- thermal ALD of NiSi2 on Si-terminated NiSi2(111) from Ni(dmap)2, then SiH2I2, doses: 10 Pa for 2 s then 100 Pa for 10 s, with 5 s purges, dmap: 1-dimethylamino-2-propoxide: a mean-field microkinetic model on RPBE//rev-vdW-DF2 (worse than guessing on published processes) (remark: this model missed its lab check; growth from the precursor alone may be false; the model has no sink for the precursor's carbon, so any that stays limits growth; saturation is unsure, as dense layers rebuild the surface; no growth of NiSi2; that may be false, as this functional puts deposition too far uphill) net GPC (Ni, 400 °C) 0.00 atoms/nm², net GPC (Si, 400 °C) 0.00 atoms/nm²
- bixbyite diindium trioxide (space group Ia-3, #206), point defect Cu_In, charge-state-specific ground-state geometry: DFT-HSE06 (remark: its two charges lie on unlike sites or axes; not checked against measurements) trap level Et − Ev (0/−1) 1.65 eV, pressure coefficient of the energy separation from the VBM up to the (0/-1) level 36 meV/GPa, d(EC − ET)/dp, 0/-1 level 1 meV/GPa
- amorphous In-Ga-Zn oxide (In:Ga:Zn = 3:1:2), In atom (with a share of the trapped electrons; neighbours O at 2.08, 2.12, 2.19, 2.20 and 2.34 Å; nearest metal Ga at 3.07 Å; 2.19 Å from the defect) at an O vacancy holding one H (charge -1; as H on metal; the missing O was bonded to 3 In; nearest metals In at 1.5 Å, In at 2.2 Å, Ga at 2.5 Å, In at 2.7 Å and In at 3.5 Å): DFT-r2SCAN (remark: a learned potential made the glass; it may ionize in a larger cell; metals trap two of the electrons, and in HSE06 such forms are almost never as stable as charge +1; includes a lasting rearrangement of the glass) change in atomic-sphere s occupancy Δns (same atom, with the defect minus without) 0.05
- the gas-phase dissociative electron attachment e⁻ + CFCl2 → CCl2 + F⁻: CCSD(T)//ωB97X-D3(BJ) (remark: not checked against measurements) 0 K thermochemical threshold energy 0.73 eV
- 4H-carborundum (space group P63mc, #186), Mg_Si–Va_C, 4H polytype, charge -1, spin 1/2, on the hexagonal site of C and the quasi-cubic site of Si, about Cs symmetry, nucleus: C with 4 Si at 1.87 to 1.90 Å, 4.88 Å from the atom with the most spin, mean of 2 alike: DFT-HSE06 carbon-13 contact hyperfine coupling 21.3 MHz, dipolar ¹³C hyperfine coupling constant T (A∥ = a_iso + 2T) 2.71 MHz, ∫(ρ↑ − ρ↓) dV over the atom's Voronoi cell 0.030 electrons, net s-electron spin within the atom's projector augmented-wave sphere 0.003 electrons, p-orbital spin population in the atom's PAW sphere 0.013 electrons
- beta-gallium sesquioxide, point defect Se_O, charge 0, on the O site with 3 Ga at 1.84 to 1.94 Å, atom: O with 3 Ga at 1.82 to 1.91 Å, 3.2 Å from the defect: PBEsol ΔSCF on r²SCAN geometries (remark: such values missed their lab check) O 1s core-level shift relative to the same site in the perfect crystal 0.08 eV, O 1s core-level binding energy shift relative to the average over O sites in the perfect crystal 0.19 eV
- amorphous In-Ga-Zn oxide (In:Ga:Zn = 2:1:2), In atom (bonded to 5 O; to 6 O without the defect; 2.37 Å from the defect) at an O vacancy (charge +2; the missing O was bonded to 2 In, 1 Ga and 1 Zn; nearest metals Zn at 2.0 Å, Ga at 2.4 Å, In at 2.4 Å, In at 2.4 Å and Zn at 3.2 Å): DFT-r2SCAN (remark: such values missed their lab check, which had only other elements; a learned potential made the glass; includes a lasting rearrangement of the glass) ¹¹⁵In nuclear quadrupole coupling constant (C_Q) -269 MHz, asymmetry ηQ of the quadrupole coupling tensor 0.88
- hydrolytic cleavage of the Si–H bond in SiH2F-H in liquid water, pure water, 3 explicit water molecules added, via the associative pathway: ωB97M-V/SMD//B3LYP-D4 (remark: this method missed its lab check) Gibbs free energy of the reactant complex relative to the separated reactants at 25 °C 22.2 kJ/mol, free energy of intermediate 1 (adduct) at 25 °C with respect to the separated reactants 16.8 kJ/mol, Gibbs energy ΔG of the 2nd intermediate (addition complex) relative to the infinitely separated reactants at 25 °C 65.8 kJ/mol, Gibbs energy of the third transition state relative to the separated reactants (Si-H breaks and H transfer, 25 °C) 73.7 kJ/mol, relative Gibbs energy of the post-reaction complex (25 °C, separated reactants as zero) -69.6 kJ/mol
- isolated neutral Ga–Cs diatomic system, lowest electronic state found, head-on collision, vs. center-of-mass energy: scalar-relativistic PBE0 (remark: not checked against measurements) apsis of the collision at 1 eV 2.365 Å, apsis of the collision at 3 eV 2.130 Å, apsis of the collision at 10 eV 1.801 Å, apsis of the collision at 30 eV 1.488 Å, apsis of the collision at 100 eV 1.158 Å, apsis of the collision at 300 eV 0.901 Å
- amorphous In-Ga-Zn oxide (In:Ga:Zn = 5:1:3), O atom (bonded to 2 In and 2 Zn at 1.93 to 2.51 Å), defect-free, quenched sample 2: r²SCAN with semicore states (remark: such values missed their lab check; a learned potential made the glass) NQCC C_Q for ¹⁷O 2.65 MHz
- substitutional Ni at the Ir site 0.8 Å below the Si-terminated IrSi(011) surface, b < a < c setting: RPBE on rescaled rev-vdW-DF2 geometries (remark: the same calculation in rev-vdW-DF2 missed its lab check on pure metals) substitutional defect formation energy E_f (μ_Ni from ferromagnetic bulk Ni, μ_Ir from bulk Ir) 0.04 eV, energy of segregation from the corresponding site 3.5 Å deep to this site (negative if favorable) -0.01 eV
- amorphous oxide with a metal composition of In:Ga:Zn = 4:1:1, O atom (bonded to 3 In; to 3 In and 1 Zn without the defect; 3.92 Å from the defect) at an O vacancy holding two H (charge 0; as two H on metals; the missing O was bonded to 3 In and 1 Zn; nearest metals In at 2.1 Å, In at 2.1 Å, In at 2.1 Å, In at 3.3 Å and In at 3.8 Å): HSE06 on r²SCAN geometries (remark: such values missed their lab check; a learned potential made the glass; includes a lasting rearrangement of the glass) NQCC C_Q for ¹⁷O 5.12 MHz
- Mn substituting for Cu at the (101)[010] symmetric tilt grain boundary in θ-CuAl2, 1.08 solute atoms per nm²: LDA + Landauer transport (remark: the same calculation in r2SCAN missed its lab check on pure metals' clean boundaries; a lower structure of the clean boundary exists; the solute hardly binds there; the solute's site lies off the boundary plane; what a magnetic solute adds depends strongly on the functional; the functionals differ on the solute's moment; may not be converged) specific resistance, ↑ spin channel only 1.40 fΩ m², spin-down resistance-area product 1.64 fΩ m²
- low-density amorphous SiO2, one Xe atom, at the bottleneck of one simulation cell, within a ring of 8 Si and 8 O, centered 2.7 Å from the nearest atom of the unperturbed glass, shortest contact Xe···O 3.03 Å: r²SCAN on r²SCAN+rVV10 geometries (remark: not checked against measurements; the glass is a bond-switching model) ETS − E_gas for permeation (TS: highest point of the easiest path through the glass, gas: free-gas reference state) 0.73 eV, diffusion activation energy ED (maximum along the most favourable pathway through the glass, measured from the most stable site) 0.84 eV
- bare TiSi2 (001) substrate (C54 phase), O atom (bonded to Si and Ti of the surface) of reacted O2 (split into 2 × O (on Si and Ti)), coverage = 0.64/nm2: PBEsol ΔSCF on r²SCAN+rVV10 geometries (remark: not checked against measurements; the thin slab distorts; the surface is metastable, as it has a lower form; other products may be lower) oxygen 1s core-electron binding energy shift (ΔCEBE) from O bonded to 2 H in gaseous H2O, after addition of the work function of the surface without adsorbate -5.78 eV
- YGaI (space group P-3m1), r2SCAN structure: PBEsol + Boltzmann transport with a constant mean free path (remark: the same calculation in r2SCAN missed its lab check; without dispersion, so weakly bound layers or chains may lie too far apart; so anisotropic that a polycrystal's value can lie far from the mean) Hall carrier density at 295 K from the absolute value of the average Hall coefficient 0.588 ×10²² cm⁻³, Hall mobility μH at 295 K per nanometer of mean free path 1.35 cm² V⁻¹ s⁻¹
- gas-phase dissociation Hacac → CH3C(OH)CHCO + CH3, parent molecule: acetylacetone (enol): PBE0-D3(BJ)//ωB97X-D3(BJ) (remark: not checked against measurements) bond cleavage energy at 0 K 3.75 eV
- tungsten silicide (space group I4/mmm, #139), migration of the Pt interstitial: PBEsol on r²SCAN geometries (remark: not checked against measurements) migration barrier within the (001) plane 3.63 eV, upper bound on the 3D migration barrier 4.01 eV
- AlMe2Cl adsorbed on bare CoSi2(111), ending in a Si-Co-Si trilayer, molecularly adsorbed at 0.91 per nm²: r²SCAN+rVV10 (remark: at best metastable, as a reacted form is lower in r2SCAN+rVV10) net atoms-in-molecules (Bader) charge on the adsorbate -0.01 e, work function change upon adsorption -0.16 eV
- tricarbonyl(1,3-cyclohexadiene)ruthenium adsorbed on bare W(110), coverage 0.88 per nm², reacted: split into RuC8H8O2 (on W) and CO (on W), 1 Ru-C bond opened: r²SCAN+rVV10 (remark: this method missed its lab check; other products may be lower) reactive adsorption energy from the gas (negative if exothermic) -6.06 eV
- amorphous oxide with a metal composition of In:Ga:Zn = 1:2:1, O atom (of those within 4 Å) whose 1s level changes most at an O vacancy (charge +2): LAK ΔSCF on r²SCAN geometries (remark: not checked against measurements; a learned potential made the glass; some sites include a lasting rearrangement of the glass) O 1s ΔBE spread (1σ over 16 sites) 0.43 eV
- aluminium nitride, point defect N_Al, overall spin moment 1 μB when the defect charge is +3, 0 μB when it is +2, metastable arrangement when it is +2: DFT-HSE06 mass-weighted atomic displacement between the relaxed +3 and +2 charge states 1.33 amu^½ Å, maximum atomic displacement between charge states +3 and +2 0.14 Å
- low-density amorphous InGaZnO4 (4.75 g/cm³), Ga atom (bonded to 4 O; 3.12 Å from the defect) at an O vacancy (charge 0; the missing O was bonded to 1 In and 2 Zn; nearest metals In at 2.0 Å, Zn at 2.2 Å, Zn at 2.6 Å, Ga at 3.1 Å and Ga at 3.3 Å): DFT-r2SCAN (remark: such values missed their lab check; a learned potential made the glass; includes a lasting rearrangement of the glass) ⁷¹Ga quadrupole coupling constant (C_Q) 20.4 MHz, asymmetry ηQ of the quadrupole coupling tensor 0.34
- two-dimensional SnTe monolayer with the SnS-type lattice, biaxial strain ε = +4%, relaxation started from a polar configuration: HSE06 on r²SCAN+rVV10 geometries (remark: not checked against measurements) 2D in-plane polarization Pin 283 pC/m, metal-ion effective charge averaged over its polar off-centering 4.9 e
- O2 occupying one S site in an unsupported 1T-phase SnS2 monolayer: r²SCAN+rVV10 (remark: a lower bound, as the guest's own compounds aren't counted; not checked against measurements) neutral-state formation energy, Sn-rich, relative to O2 gas for O -3.14 eV, neutral-state formation energy, S-rich, relative to O2 gas for O -2.45 eV
- aminated monoclinic HfO2(001), with 3.8 bridging NH2 and 3.8 bridging OH per nm², etch step *Hf + *NH2 + HF(g) + NH3(g) → *Hf-F + NH3(g) + NH3(g) (HF turning NH2 into NH3, with NH3 as the proton's relay), 1.06 nm² surface cell: r²SCAN+rVV10 (remark: not checked against measurements; a better way to the gas may need less; a lower path may exist; the surface is metastable, as it has a lower form) largest cumulative energy rise from any state to a later one on the reaction and desorption pathway 1.70 eV
- tetragonal (P42/nmc) Hf0.5Zr0.5O2 co-doped with 12.5 at.% Sc and 12.5 at.% Nb (cation basis), zero stress, one Hf12Zr12Sc4Nb4O64 special quasirandom structure (SQS): HSE06 on r²SCAN+rVV10 geometries (remark: not checked against measurements) calculated Eg (counting any defect levels) 4.88 eV
- tBuCOOH adsorbed on TiN(111), with a full layer of O in the places of the next N, and H on one O in three, coverage 1.08 per nm², intact: r²SCAN+rVV10 (remark: an idealized termination) net atoms-in-molecules (Bader) charge on the adsorbate -0.01 e, work function change upon adsorption 0.06 eV
- adsorbed Si atom on Si-terminated Ta2Si(211) (CuAl2 structure), most stable of the surface-atom displacements tried in the original surface cell: DFT-PBEsol (remark: the same calculation in r2SCAN missed its lab check on pure metals' adatoms; this form of the face wouldn't be stable in equilibrium) hopping barrier along [-111] 0.98 eV
- amorphous InZnO_x (In/Zn = 1/1), In atom (bonded to 5 O at 2.13 to 2.31 Å), quenched structure 3, no defects: HSE06 on r²SCAN geometries (remark: such values missed their lab check, which had only other elements; a learned potential made the glass) ¹¹⁵In nuclear quadrupole coupling constant (C_Q) 143 MHz
- SiH3OCH(CH2N(CH3)2)(CH3)* on Ni-terminated δ-Ni2Si(100) (b < a < c setting): r²SCAN+rVV10//rev-vdW-DF2 (remark: the same calculation in rev-vdW-DF2 missed its lab check on binding energies; some starts fell apart, so it may be short-lived) ΔG of adsorption at 200 °C and a pressure of 10 Pa, harmonic adsorbate model -2.02 eV, ΔG of adsorption at 300 °C and a pressure of 10 Pa, harmonic adsorbate model -1.71 eV, ΔG of adsorption at 400 °C and a pressure of 10 Pa, harmonic adsorbate model -1.40 eV
- isolated neutral Cu–Zr diatomic system, lowest-energy state found, with respect to the isolated atoms: scalar-relativistic MP2 (remark: not checked against measurements) V(r = 0.8 Å) 313.2 eV, V(r = 0.9 Å) 186.2 eV, V(r = 2.2 Å) -1.437 eV